1. α-cristobalite SiO2(101) with 2.4 OSiMe3 and 2.4 OH per nm², reaction O-H* + HfCl4 → O-HfCl3* + HCl (first ligand exchange), 1.63 nm² cell: r2SCAN+rVV10 (remark: this method missed its lab check on barriers) forward reaction barrier from the adsorbed state 0.67 eV, ΔE<sub>TS</sub> with reactants at infinite separation as reference -0.30 eV, activation energy of the reverse reaction starting from the adsorbed products 0.29 eV, max(E<sub>j</sub> − E<sub>i</sub>) over all states i and later states j of the reaction path, including the desorbed state 0.84 eV